Simulation summary

PBE0-D3(BJ)//ωB97X-D3(BJ) gives the metathesis reaction SiF₄ + AlH₃ → SiHF₃ + AlH₂F in the gas phase (remark: not checked against measurements) an activation enthalpy at 298 K relative to the separated reactants on the singlet surface of -12.3 kJ mol⁻¹.
RPBE//PBE0-D3(BJ) gives the gas-phase reaction Al(CH3)BrCl → AlCl + CH3Br (remark: the same calculation in ωB97M-V missed its lab check on main-group barriers) an activation enthalpy ΔH‡ at 298 K, one step of 366.9 kJ mol⁻¹.
r²SCAN+rVV10//PBE0-D3(BJ) gives the gas-phase reaction NH2CH2CH2NH2 → CH2CHNH2 + NH3 (remark: the same calculation in ωB97M-V missed its lab check on main-group barriers) an activation enthalpy ΔH‡ at 298 K, one step of 285.5 kJ mol⁻¹.
CCSD(T)//PBE0-D3(BJ) gives the gas-phase reaction WCl4 + H2 → WHCl3 + HCl (remark: not checked against measurements; oxidative addition wasn't searched) a single-step enthalpy barrier at 298 K from separated reactants of 123.7 kJ mol⁻¹.
PBE0-D3(BJ) predicts that the gas-phase reaction Ta(NtBu)(NMe2)3 → Ta(NtBu)H(NMe2)2 + MeN=CH2 (remark: not checked against measurements; the saddle lies below the separated products) has a ΔH‡_298K for a single step of 189.4 kJ mol⁻¹ and a single-step entropy of the transition state relative to the reactants at 298 K and 1 bar of -11 J/(mol K).
ωB97M(2)//PBE0-D3(BJ) gives the gas-phase reaction NiCp2 + H2O → NiCp(OH) + CpH (remark: not checked against measurements; the barrier from the reactants' complex may be much higher) a single-step enthalpy barrier at 298 K from separated reactants of 137.1 kJ mol⁻¹.
CCSD(T)//PBE0-D3(BJ) gives the gas-phase reaction SbF3 + NH3 → SbF2(NH2) + HF (remark: not checked against measurements; the saddle lies below the separated products; the barrier from the reactants' complex may be much higher) a single-step enthalpy barrier at 298 K from separated reactants of 32.8 kJ mol⁻¹.
ωB97M(2)//PBE0-D3(BJ) predicts that the gas-phase reaction SeH(OMe) → Se + MeOH (remark: not checked against measurements; the products need a change of spin) has a ΔH‡_298K for a single step of 166.8 kJ mol⁻¹.
CCSD(T)//PBE0-D3(BJ) predicts that the gas-phase reaction GeMe3(iBu) → GeHMe3 + Me2C=CH2 (remark: not checked against measurements) has a ΔH‡_298K for a single step of 361.1 kJ mol⁻¹.
CCSD(T)//PBE0-D3(BJ) gives the gas-phase reaction AsH2(nPr) → AsH + C3H8 (remark: not checked against measurements; the products need a change of spin) a ΔH‡_298K for a single step of 202.5 kJ mol⁻¹.
r²SCAN-D4//PBE0-D3(BJ) predicts that the gas-phase reaction Mo(OEt)4 → Mo(OH)(OEt)3 + C2H4 (remark: not checked against measurements) has a ΔH‡_298K for a single step of 234.7 kJ mol⁻¹.
PBE0-D3(BJ) gives the gas-phase reaction Sn(iPr)(NMe2)3 + HF → SnF(NMe2)3 + C3H8 (remark: not checked against measurements; the barrier from the reactants' complex may be much higher) a single-step enthalpy barrier at 298 K from separated reactants of 83.0 kJ mol⁻¹ and an entropy change from separated reactants to the transition state of one step (298 K, 1 bar) of -148 J/(mol K).
ωB97M(2)//PBE0-D3(BJ) predicts that the gas-phase reaction GaCl2(NHEt) → GaCl2(NH2) + C2H4 (remark: not checked against measurements) has a ΔH‡_298K for a single step of 315.2 kJ mol⁻¹.
ωB97M-V//ωB97X-D3(BJ) gives the gas-phase addition MoO2(acac)2 + H2O → MoO(acac)2(OH)2 (acac: acetylacetonate) (remark: not checked against measurements) an activation enthalpy at 298 K relative to the separated reactants on the singlet surface of 110.8 kJ mol⁻¹.
PW6B95-D3(BJ)//ωB97X-D3(BJ) predicts that the gas-phase protolysis Ru(dmpd)2 + HCOOH → Ru(HCOO)(dmpd) + Hdmpd (Hdmpd: 2,4-dimethyl-1,3-pentadiene, dmpd: 2,4-dimethylpentadienyl) (remark: the same calculation in ωB97M-V missed its lab check on activation energies; the saddle lies below the separated products; part of the path wasn't followed, so the barrier may be higher) has an activation enthalpy at 298 K relative to the separated reactants on the singlet surface of 39.9 kJ mol⁻¹.
PW6B95-D3(BJ)//ωB97X-D3(BJ) predicts that the gas-phase reaction CoCp(CO)2 + Si(NH2)4 → Co(NH2)(CO)2 + Si(NH2)3(cyclo[CHCHCHCHCH]) (second reactant: a molecular model of an amino group; surface modeled: silicon nitride) (remark: not checked against measurements; the saddle lies below the separated products; another of the model's groups binds in the highest saddle, which may lie too low) has an enthalpy barrier at 298 K with respect to the free reactants on the triplet potential energy surface of 148.5 kJ mol⁻¹.
PW6B95-D3(BJ)//ωB97X-D3(BJ) predicts that the gas-phase protolysis MoH2Cp2 + HCl → MoH2CpCl + CpH (remark: the same calculation in ωB97M-V missed its lab check on activation energies; the saddle lies below the separated products) has an activation enthalpy at 298 K relative to the separated reactants on the singlet surface of 107.9 kJ mol⁻¹.
PBE0-D3(BJ) gives the gas-phase reaction SiMe3Et → SiHMe3 + C2H4 (remark: not checked against measurements) a ΔH‡_298K for a single step of 370.1 kJ mol⁻¹ and a single-step entropy of the transition state relative to the reactants at 298 K and 1 bar of -8 J/(mol K).
ωB97M-V//PBE0-D3(BJ) gives the gas-phase reaction Rh(MeCp)(chd) + NH3 → Rh(NH2)(chd) + MeCpH (chd: 1,3-cyclohexadiene) (remark: not checked against measurements; the saddle lies below the separated products; the barrier from the reactants' complex may be much higher) a single-step enthalpy barrier at 298 K from separated reactants of 169.9 kJ mol⁻¹, an apparent Gibbs free energy barrier of the single step at 298 K and 1 bar, relative to infinitely separated reactants of 215 kJ mol⁻¹, an apparent Gibbs free energy barrier of the single step at 500 K and 1 bar, relative to infinitely separated reactants of 247 kJ mol⁻¹ and an apparent Gibbs free energy barrier of the single step at 700 K and 1 bar, relative to infinitely separated reactants of 278 kJ mol⁻¹.
r²SCAN-D4//PBE0-D3(BJ) gives the gas-phase reaction Al(EtCp) → Al(CH3) + cyclo[C(CH2)CHCHCHCH] (remark: the same calculation in ωB97M-V missed its lab check on main-group barriers; the saddle lies below the separated products) an activation enthalpy ΔH‡ at 298 K, one step of 234.3 kJ mol⁻¹.
ωB97M(2)//PBE0-D3(BJ) predicts that the gas-phase reaction Zn(C2H5)F → ZnHF + C2H4 (remark: the same calculation in ωB97M-V missed its lab check on main-group barriers) has an activation enthalpy ΔH‡ at 298 K, one step of 232.0 kJ mol⁻¹.
ωB97M(2)//PBE0-D3(BJ) predicts that the gas-phase reaction Pt(iPr-amd)2 + H2O → Pt(OH)(iPr-amd) + HiPr-amd (iPr-amd: N,N'-diisopropylacetamidinato) (remark: not checked against measurements; the saddle lies below the separated products; the barrier from the reactants' complex may be much higher) has a single-step enthalpy barrier at 298 K from separated reactants of 67.6 kJ mol⁻¹.
r²SCAN-D4//ωB97X-D3(BJ) predicts that the gas-phase reaction CH3CH2SH + Si(OH)(OSiH3)3 → H2O + Si(OSiH3)3(SCH2CH3) (second reactant: a molecular model of a lone silanol; surface modeled: silica) (remark: not checked against measurements) has an activation enthalpy at 298 K relative to the separated reactants on the singlet surface of 123.9 kJ mol⁻¹.
ωB97M-V//ωB97X-D3(BJ) gives the gas-phase silylation Ni(CH2CHCH2)Cp + SiH2Cl2 → Ni(SiHCl2)Cp + CH3CHCH2 (remark: not checked against measurements; part of the path wasn't followed, so the barrier may be higher) an activation enthalpy at 298 K relative to the separated reactants on the singlet surface of 54.4 kJ mol⁻¹.
r²SCAN-D4//PBE0-D3(BJ) gives the gas-phase reaction Sn(nBu)Cl3 → SnHCl3 + C4H8 (C4H8: 1-butene) (remark: not checked against measurements) a ΔH‡_298K for a single step of 264.6 kJ mol⁻¹.
PBE0-D3(BJ) predicts that the gas-phase reaction Y(NEtMe)3 → YH(NEtMe)2 + MeN=CHMe (remark: not checked against measurements; the saddle lies below the separated products) has a ΔH‡_298K for a single step of 89.2 kJ mol⁻¹ and a single-step entropy of the transition state relative to the reactants at 298 K and 1 bar of 4 J/(mol K).
PBE0-D3(BJ)//ωB97X-D3(BJ) gives the addition reaction MoOCl₄ + SiH₂Cl₂ → Mo(SiH₂ClO)Cl₅ in the gas phase (remark: not checked against measurements) an activation enthalpy at 298 K relative to the separated reactants on the singlet surface of 97.2 kJ mol⁻¹.
CCSD(T)//PBE0-D3(BJ) predicts that the gas-phase reaction Si2H6 + HF → SiH3F + SiH4 (remark: not checked against measurements; the barrier from the reactants' complex may be much higher) has a single-step enthalpy barrier at 298 K from separated reactants of 156.0 kJ mol⁻¹.
ωB97M(2)//PBE0-D3(BJ) gives the gas-phase reaction BiH2(tBu) → BiH + isobutane (remark: not checked against measurements; the products need a change of spin) a ΔH‡_298K for a single step of 145.8 kJ mol⁻¹.
ωB97M-V//ωB97X-D3(BJ) predicts that the insertion reaction SiH₂Cl₂ + SiCl₂ → SiH₂ClSiCl₃ in the gas phase (remark: this method missed its lab check on activation energies) has an activation enthalpy at 298 K relative to the separated reactants on the singlet surface of 46.2 kJ mol⁻¹.
ωB97M-V//ωB97X-D3(BJ) gives the metathesis reaction VOCl₃ + AlH₃ → VH(O)Cl₂ + AlH₂Cl in the gas phase (remark: not checked against measurements; the saddle lies below the separated products) an activation enthalpy at 298 K relative to the separated reactants on the singlet surface of -53.7 kJ mol⁻¹.
r²SCAN-D4//ωB97M-V gives the gas-phase reaction Mo(NtBu)2(OtBu)2 → Mo(NtBu)2(OH)(OtBu) + Me2C=CH2 (remark: not checked against measurements) a ΔH‡_298K for a single step of 200.9 kJ mol⁻¹.